Simulation summary

## Sc2TaFe (Imm2)
hybrid DFT (HSE06) results
ΔHf: 0.20 eV atom⁻¹

## CsCaBiBr6 (P-31c)
PET-MAD-S 1.6 (machine-learned potential) results
ΔHf: -1.75 eV atom⁻¹

## orthorhombic SnIn2GeP4 (Fmm2, No. 42)
LAK results
remark: doubtful: it includes the strain energy of another functional's geometry
ΔHf: -0.11 eV atom⁻¹

## Ti3Pd4Si4 (Immm)
hybrid DFT (HSE06) results
ΔHf: -0.83 eV atom⁻¹

## Y4ZrN5 (I4/m)
PET-MAD-S 1.6 (machine-learned potential) results
ΔHf: -2.01 eV atom⁻¹

## Cu3Ga3SiSe8 (P-4)
hybrid DFT (HSE06) results
ΔHf: -0.61 eV atom⁻¹

## hexagonal SrP (P63/mmc, No. 194), wurtzite input cell
MS-PBEl results
remark: doubtful: it includes the strain energy of another functional's geometry
ΔHf: -0.48 eV atom⁻¹

## Bi4Te3 (R-3m)
rev-vdW-DF2 results
ΔHf: -0.16 eV atom⁻¹

## monoclinic HfZrTiN3 (P21/m, No. 11)
DFT (PBEsol) results
ΔHf: -1.94 eV atom⁻¹

## monoclinic Cu4ZnSn (C2/m, No. 12)
BEEF-vdW results
remark: doubtful: it includes the strain energy of another functional's geometry
ΔHf: 0.04 eV atom⁻¹

## PtNi8 (I4/mmm), spins ferromagnetic
N12 results
ΔHf: -0.03 eV atom⁻¹

## monoclinic VSn2PtS8 (P2/m, No. 10)
vdW-DF2 results
remark: doubtful: it includes the strain energy of another functional's geometry
ΔHf: -0.48 eV atom⁻¹

## hexagonal Mo3Ru2Ni (P-6m2, No. 187)
DFT (r2SCAN) results
ΔHf: 0.14 eV atom⁻¹

## hexagonal Ta2MoTe6 (P-6m2, No. 187)
r2SCAN+rVV10 results
ΔHf: -0.34 eV atom⁻¹

## tetragonal TaPt6Ga (P4/mmm, No. 123)
optB88-vdW results
ΔHf: -0.59 eV atom⁻¹

## orthorhombic Sr4Zn3Ga (Pmm2, No. 25)
DFT-LDA results
remark: doubtful: it relaxed to a cell whose proportions differ from the given one's by over 8%
ΔHf: -0.20 eV atom⁻¹

## orthorhombic Ti5Ni6Al (Immm, No. 71)
r2SCAN+rVV10 results
ΔHf: -0.42 eV atom⁻¹

## orthorhombic Mo2NbW5 (Cmmm, No. 65)
r2SCAN+SOC results
ΔHf: -0.02 eV atom⁻¹

## W3NP (I4/mcm)
DFT (r2SCAN) results
ΔHf: 0.02 eV atom⁻¹

## cubic CsRbLaRuO6 (F-43m, No. 216)
DFT (r2SCAN) results
ΔHf: -1.90 eV atom⁻¹

## cubic BSe (boron monoselenide) (F-43m, No. 216)
DFT-LDA results
ΔHf: 0.89 eV atom⁻¹

## trigonal Ga7AlSe8 (P3m1, No. 156)
rVV10 results
ΔHf: -0.58 eV atom⁻¹

## tetragonal La3Cr2N6 (I4/mmm, No. 139), FM ordering
AM05 results
remark: doubtful: it includes the strain energy of another functional's geometry
ΔHf: -1.27 eV atom⁻¹

## In5BiSe9 (Cm)
MS-PBEl results
remark: doubtful: it includes the strain energy of another functional's geometry
ΔHf: -0.43 eV atom⁻¹